When an O atom (bonded to 3 In; to 4 In without the defect; 3.10 Å from the defect) at an O vacancy (charge 0; the missing O was bonded to 4 In; nearest metals In at 1.8 Å, In at 2.2 Å, In at 2.9 Å, In at 3.0 Å and In at 3.1 Å) in non-crystalline In2O3 is calculated with HSE06 on r²SCAN geometries (remark: such values missed their lab check; a learned potential made the glass; it may ionize in a larger cell; includes a lasting rearrangement of the glass), the ¹⁷O C_Q is 5.18 MHz.

We ran ωB97X-D3(BJ) on gaseous InMeEt⁻ (singlet, anion of: ethyl(methyl)indium) and found that its Hirshfeld charge q(In) is -0.14 e, its methyl ligand Hirshfeld charge q(Me) is -0.42 e and its sum of Hirshfeld atomic charges over the CH2CH3 ligand is -0.45 e.

We ran r²SCAN+rVV10 on the reaction O(surface) + Cl2(g) → 2 Cl(surface) + 1/2 O2(g) on amorphous HfO2 with 0.8 oxygen atoms per nm² of its clean surface exchanged for chlorine at 2 Cl per O (1.20 nm^2 surface supercell) (remark: not checked against measurements; one patch of a glass that a learned potential made) and found that its mean energy of reaction for building up this coverage from zero is -2.30 eV.

When the reaction TiBr4* + Al* → TiBr3* + AlBr* on Al-terminated γ-TiAl(110) is calculated with harmonic transition-state theory on r²SCAN+rVV10//rev-vdW-DF2 (remark: the same calculation in rev-vdW-DF2 missed its lab check on barriers; the energy of spin polarization is rev-vdW-DF2's; the slab's lower magnetic state isn't used), the log10(k_rev/s⁻¹) at 300 °C, per site at unit coverages is 5.6.

When silicon atoms randomly occupying iridium lattice sites in iridium (No. 225) (c = 5.8/100 per lattice site) is calculated with PBEsol, the minimum Si–Si nearest-neighbor distance is 2.91 Å, the minimum Si–Ir nearest-neighbor distance is 2.47 Å and the minimum Ir–Ir nearest-neighbor distance is 2.61 Å.

When Sb on Al's site in zinc-blende AlAs (F-43m) (neutral, 1e20 defects/cm³) is calculated with PBEsol (partly with r²SCAN force constants) + T-matrix and Boltzmann transport (remark: the same calculation in r2SCAN missed its lab check; from a small supercell, whose images affect the defect strongly), the relative decrease in lattice thermal conductivity κ_L at 300 K is 71 % and the 1/κ_defective − 1/κ_pristine at 300 K is 34 m K/kW.

When one Ag atom on free-standing graphene with a single C vacancy, at 4% biaxial tension (where it lands) is calculated with r²SCAN+rVV10, the Bader charge of Ag is 0.51 e and the shortest silver–carbon distance is 2.10 Å.

We ran r²SCAN-D4//ωB97X-D3(BJ) on electron-attachment-induced dissociation of gaseous NiCl2(thf) into Cl and a loose complex of fragments with overall formula NiCl(thf)⁻ (thf: tetrahydrofuran) (remark: not checked against measurements; a ground state's spin is unsure) and found that its thermodynamic threshold energy at 0 K is 3.30 eV.

We ran DD-RSH-CAM on Re substituting for Ga in monoclinic gallium oxide (Wyckoff position 4i, 6-fold coordinated by O, average bond length 2.00 Å) and found that its shortest Re–O bond length, q = +4 is 1.76 Å, its Re displacement from the ideal lattice site, charge state +4 is 0.06 Å, its shortest Re–O bond length, q = +3 is 1.83 Å, its Re displacement from the ideal lattice site, charge state +3 is 0.04 Å, its shortest Re–O bond length, q = +2 is 1.86 Å and its Re displacement from the ideal lattice site, charge state +2 is 0.04 Å.

When interstitial Ru in amorphous W64B20N16 (relaxed from the largest voids, site-averaged) is calculated with PBEsol on r²SCAN geometries (remark: the same calculation in r2SCAN missed its lab check; a learned potential made the glass; single hops understate the barrier to diffusion), the energy barrier of the most facile single hop is 2.03 eV and the solution energy at the saddle point of the lowest-barrier hop, relative to bulk Ru is 2.53 eV.

We ran ωB97M-V//ωB97X-D3(BJ) on Si(OSiH3)⁻ formation by gas-phase elimination of atomic Cl from SiCl(OSiH3)⁻ (remark: not checked against measurements) and found that its ΔE_diss(0 K) is 4.68 eV.

We ran B2GP-PLYP-D3(BJ)//ωB97X-D3(BJ) on the gas-phase ion-pair formation e⁻ + In(OH2) → In⁻ + H2O⁺ + e⁻ (remark: not checked against measurements; an atom's spin-orbit lowering may be too small) and found that its thermodynamic threshold energy at 0 K is 12.37 eV.

When a C atom (bonded to H, O and 2 C) of intact adsorbed AlMe2(OiPr) on amorphous SiO2 with 4.1 OH per nm² (coverage 0.69 per nm²) is calculated with r²SCAN on r²SCAN+rVV10 geometries (remark: one small patch, and a learned potential made the glass; the surface is metastable, as it has a lower form; at best metastable, as a reacted form is lower), the ground-state q_Bader(C) is 0.50 e, the QTAIM charge of C in the presence of the core hole, including the hole's charge is -0.57 e and the Bader electrons gained by the adsorbate upon core-hole creation (overestimates the charge transfer) is 0.11.

We ran ωB97X-D3(BJ) on gaseous C2F5Br⁺ (doublet, cation of: bromopentafluoroethane) and found that its zero-point vibrational energy is 0.727 eV, its lowest harmonic vibrational frequency is 41 cm^-1 and its highest harmonic vibrational frequency is 1420 cm^-1.

We ran optB88-vdW//rev-vdW-DF2 on C2H6_ads on platinum (111) (remark: the same calculation in rev-vdW-DF2 missed its lab check on binding energies) and found that its harmonic Gibbs free energy of adsorption at 10 Pa and 200 °C is 0.61 eV, its harmonic Gibbs free energy of adsorption at 10 Pa and 300 °C is 0.80 eV and its harmonic Gibbs free energy of adsorption at 10 Pa and 400 °C is 0.98 eV.

When IrCl2(OH)⁻ formation by gas-phase elimination of atomic Cl from IrCl3(OH)⁻ is calculated with ωB97M-V//ωB97X-D3(BJ) (remark: not checked against measurements), the ΔE_diss(0 K) is 3.65 eV.

When a Ga atom (bonded to 4 O; 3.92 Å from the defect) at an O vacancy holding one H (charge -1; as H on metal; the missing O was bonded to 1 Ga and 3 Zn; nearest metals Ga at 1.7 Å, Zn at 1.8 Å, Zn at 2.1 Å, Ga at 3.7 Å and In at 3.7 Å) in low-density non-crystalline InGaZnO4 (mass density 4.75 g/cm³) is calculated with HSE06 on r²SCAN geometries (remark: such values missed their lab check; a learned potential made the glass; it may ionize in a larger cell; metals trap two of the electrons, and in HSE06 such forms are almost never as stable as charge +1), the ⁷¹Ga quadrupolar coupling constant C_Q is 14.7 MHz.

We ran PBEsol on chemical (antisite) disorder in Al3Pd2 (No. 164) (degree of long-range order η = 0.75, 1 for perfect order, 0 for a random alloy) and found that its minimum Pd–Pd nearest-neighbor distance is 2.62 Å, its minimum Pd–Al nearest-neighbor distance is 2.38 Å and its minimum Al–Al nearest-neighbor distance is 2.53 Å.

We ran r2SCAN on an oxygen vacancy in a stack of a-Ta2O5 between two TiN(001) electrodes (N = 8.6×10¹³ cm⁻², a-Ta2O5 site coordinated to 2 Ta, 7.4 Å from the electrode's outermost plane at interface 1) (remark: one site in one model; not checked against measurements) and found that its ΔE_f at the gate-electrode Fermi level, O2 molecules as reference is 6.13 eV, its electrode scavenging energy for this O, substituting an interior N that is pushed to or towards the interface, negative if favorable is 6.62 eV, its scavenging energy for moving this site's O into an existing N vacancy in the electrode (negative = favourable) is 1.41 eV and its energy cost of taking O from this site to the nearer interface (negative = energy gain) is 2.74 eV.

We ran CCSD(T)//ωB97X-D3(BJ) on gas-phase negative ion formation via e⁻ + BH3 → BH2 + H⁻ (remark: not checked against measurements) and found that its thermodynamic threshold energy at 0 K is 3.75 eV.

When GaMe3 adsorbed on Si(111), with one H on each top Si atom (not dissociated, surface concentration 0.87E14 cm-2) is calculated with HSE06-D3//r²SCAN+rVV10 (remark: not checked against measurements), the adsorption energy, defined as E(adsorbate/surface) − E(surface) − E(free adsorbate) is -0.50 eV.

We ran rev-vdW-DF2 on RhCl(PF3) adsorbed on N-precovered Rh(111) with 6.0 N atoms per nm² (cell cross-section 1.01 nm^2) (remark: this method missed its lab check on clean surfaces; the layer has a lower arrangement that the search missed) and found that its formation energy relative to Rh(s), HCl(g), HF(g), PH3(g) and H2(g) is -2.85 eV and its adsorption energy relative to that on the clean surface (positive = destabilized) is 0.35 eV.

When Zr diffusing interstitially in germanium (path: the lowest for long-range travel, charge +2) is calculated with PBEsol (remark: the same calculation in r2SCAN missed its lab check), the minimum eigenvalue of ΔP_ij = P_ij(saddle) − ⟨P_ij(ground state)⟩, averaged over orientations, P being the elastic dipole tensor (positive for expansion) is 3.6 eV, the intermediate principal value of the saddle-point elastic dipole tensor relative to the orientation-averaged ground state (positive = expansive) is 6.0 eV and the highest principal value of the activation elastic dipole tensor (saddle point minus orientation-averaged ground state, positive for expansion) is 6.0 eV.

When the elementary step CNH* → CN* + H* at the Al/Ni-terminated (110) surface of NiAl is calculated with optB88-vdW//rev-vdW-DF2 (remark: not checked against measurements), the ΔE_rxn (species adsorbed separately) is -0.07 eV.